harmonic transition-state theory on r²SCAN+rVV10//rev-vdW-DF2 predicts that *CH₃OH → *CH₂OH + *H on CO*-precovered Ru(101̄5), 8.9 CO* nm⁻² (A = 1.35 nm²) (remark: the same calculation in rev-vdW-DF2 missed its lab check on clean surfaces' barriers; the barrier may be too high, as the path starts above the reactants' lowest state; the layer rearranges into a higher form than its reference, and a lower one may exist; the search may have missed a lower arrangement of the layer; any barrier to entering the layer is left out) has a log10 of the probability of reaction per impinging gas molecule at 300 °C, provided the layer does not block it of -0.2.
harmonic transition-state theory on optB88-vdW//rev-vdW-DF2 gives CH₃OH(ads) → CH₃O(ads) + H(ads) on Mo(110) at an O precoverage of 8.0 nm⁻² (A = 1.12 nm²) (remark: the same calculation in rev-vdW-DF2 missed its lab check on clean surfaces' barriers; any barrier to entering the layer is left out) a log10 of the probability of reaction per impinging gas molecule at 300 °C, provided the layer does not block it of -0.3.